Computed values

## Hg4PbSeTe4 in R3m
HSE06 hybrid DFT results
computed minimum vertical band gap: 0.173 eV

## AuCu9Ga2 intermetallic in P3m1, biaxially strained by -0.8% in the (0001) plane
DFT (PBE) results
E_strained − E_unstrained: 1.142 meV per atom
average in-plane normal stress (+ tensile, − compressive): -1.446 GPa